Calculated properties

formula; system; theory; remark; ΔE_rxn (species adsorbed separately) [eV]
the reaction Mo((CH3)3CN)2* → Mo((CH3)3CN)* + (CH3)3CN* on Mo(111); -; rev-vdW-DF2; this method puts whole depositions too far uphill; 0.70
reaction Ru(CH3C(CH)CHC(CH2)CH3)(dmpd)* → Ru(dmpd)* + CH3C(CH)CHC(CH2)CH3* on Ru(10-15); dmpd: 2,4-dimethylpentadienyl; r2SCAN+rVV10//rev-vdW-DF2; this method puts whole depositions too far uphill; -0.51